Simulation summary

| compound | system | functional | remark | result |
|---|---|---|---|---|
| clean TiN(100) surface | reaction [C6H6N]* + Ru(cymene)(chd) → [C6H6N]Ru(cymene)* + chd (Ru(cymene)(chd) = (1,3-cyclohexadiene)(p-cymene)ruthenium) at a full inhibitor layer of aniline (bound by aniline → C6H6N* + ½ H2; 4.5 per nm²), less one molecule per cell,, 1.78 nm² cell, gas at 10 Pa | transition-state theory on optB88-vdW//r2SCAN+rVV10 | not checked against measurements; a spectator ligand has slipped on or left its metal; an unconfirmed saddle; its electronic state is in doubt; with estimated vibrations | log10 of the net rate per site in s⁻¹ at 150 °C, for this reaction in the absence of competing ones -20.5; log10 of the net rate per site in s⁻¹ at 250 °C, for this reaction in the absence of competing ones -17.0; log10 of the net rate per site in s⁻¹ at 350 °C, for this reaction in the absence of competing ones -14.6 |
| pristine W(110) | reaction C2H3O2* → C2H3O* + O* at a full inhibitor layer of acetic acid (bound by AcOH → C2H3O2* + ½ H2; 7.4 per nm²), 1.48 nm² cell | transition-state theory on optB88-vdW//r2SCAN+rVV10 | r2SCAN+rVV10 missed its lab check on layers' densities and losses; faster ways of decomposing weren't searched; the loss may only thin the layer; the product can fall back, so it assumes a further step that takes 1 s; the products may lie far above their lowest places; with estimated vibrations | log10 of the net rate per site in s⁻¹ at 150 °C, for this reaction in the absence of competing ones -22.4; log10 of the net rate per site in s⁻¹ at 250 °C, for this reaction in the absence of competing ones -18.1; log10 of the net rate per site in s⁻¹ at 350 °C, for this reaction in the absence of competing ones -15.3; log10 of the net rate per site in s⁻¹ at 450 °C, for this reaction in the absence of competing ones -13.2 |
| pristine Cu(111) | reaction MoO2(acac)2 → C10H13MoO6* + H* (by C-H scission; MoO2(acac)2 = bis(acetylacetonato)dioxomolybdenum), 1.48 nm² cell, gas at 10 Pa | transition-state theory on optB88-vdW//r2SCAN+rVV10 | r2SCAN+rVV10 missed its lab check on sticking probabilities; assumes that the H is carried off; from a constrained structure, not a true saddle; with estimated vibrations | log10 of the net rate per site in s⁻¹ at 150 °C, for this reaction in the absence of competing ones 0.4; log10 of the net rate per site in s⁻¹ at 250 °C, for this reaction in the absence of competing ones 2.1; log10 of the net rate per site in s⁻¹ at 350 °C, for this reaction in the absence of competing ones 1.4; log10 of the net rate per site in s⁻¹ at 450 °C, for this reaction in the absence of competing ones 0.8 |
| amorphous HfO2 substrate (OH density 6.7/nm²) after the Mo(NtBu)2(NMe2)2 precursor chemisorbs on O-H* and loses one amido ligand as dimethylamine to leave O-Mo(NtBu)2(NMe2)* | reaction Mo(NtBu)2(NMe2)* + H2 → MoH(NtBu)(NHtBu)(NMe2)*, 2.39 nm² cell, gas at 10 Pa | transition-state theory on r2SCAN+rVV10 | not checked against measurements; one patch of a glass that a learned potential made; other bonds change too; the product can fall back, so it assumes a further step that takes 1 s; the reference surface relaxed to a lower form; with estimated vibrations | log10 of the net rate per site in s⁻¹ at 150 °C, for this reaction in the absence of competing ones -12.8; log10 of the net rate per site in s⁻¹ at 250 °C, for this reaction in the absence of competing ones -12.3; log10 of the net rate per site in s⁻¹ at 350 °C, for this reaction in the absence of competing ones -12.2; log10 of the net rate per site in s⁻¹ at 450 °C, for this reaction in the absence of competing ones -12.1 |
| pristine Ru(0001) | reaction Ru(tmm)(CO)3 → Ru(tmm)(CO)2* + CO* (Ru(tmm)(CO)3 = tricarbonyl(trimethylenemethane)ruthenium) at a full inhibitor layer of butylsilane (bound by SiH3(nBu) → SiC4H10* + H2; 6.3 per nm²), 1.57 nm² cell, gas at 10 Pa | transition-state theory on r2SCAN+rVV10 | not checked against measurements; from a constrained structure, not a true saddle; other bonds change too; the final products' energy is unknown; the inhibitors move aside, over an unknown barrier; the reference layer relaxed to a lower form; with estimated vibrations | log10 of the net rate per site in s⁻¹ at 150 °C, for this reaction in the absence of competing ones -79.0; log10 of the net rate per site in s⁻¹ at 250 °C, for this reaction in the absence of competing ones -64.2; log10 of the net rate per site in s⁻¹ at 350 °C, for this reaction in the absence of competing ones -54.0 |
| amorphous SiO2 with 4.1×10¹⁴ OH/cm² | reaction Ir(MeCp)(chd) → Ir(MeCp)* + chd (Ir(MeCp)(chd) = (1,3-cyclohexadiene)(methylcyclopentadienyl)iridium), 1.45 nm² cell, gas at 10 Pa | transition-state theory on ωB97M-V//r2SCAN+rVV10 | r2SCAN+rVV10 missed its lab check on sticking probabilities; one patch of a glass that a learned potential made; the adsorbed product is no minimum; the products lie above the transition state; the slab has a lower form; with estimated vibrations | log10 of the net rate per site in s⁻¹ at 150 °C, for this reaction in the absence of competing ones -34.3; log10 of the net rate per site in s⁻¹ at 250 °C, for this reaction in the absence of competing ones -27.0; log10 of the net rate per site in s⁻¹ at 350 °C, for this reaction in the absence of competing ones -22.0; log10 of the net rate per site in s⁻¹ at 450 °C, for this reaction in the absence of competing ones -18.4 |
| NH2/NH3-terminated AlN(0001) (75%/25% of top-layer Al sites) after N-H* + MoOCl4 → N-MoOCl3* + HCl | reaction MoOCl3* + H2 → MoHCl3(OH)*, 1.00 nm² cell, gas at 10 Pa | transition-state theory on rev-vdW-DF2//r2SCAN+rVV10 | not checked against measurements; the polar slab has an unscreened field; the precursor's own reaction is doubtful; the product can fall back, so it assumes a further step that takes 1 s; with estimated vibrations | log10 of the net rate per site in s⁻¹ at 150 °C, for this reaction in the absence of competing ones -18.9; log10 of the net rate per site in s⁻¹ at 250 °C, for this reaction in the absence of competing ones -17.0; log10 of the net rate per site in s⁻¹ at 350 °C, for this reaction in the absence of competing ones -16.1; log10 of the net rate per site in s⁻¹ at 450 °C, for this reaction in the absence of competing ones -15.4 |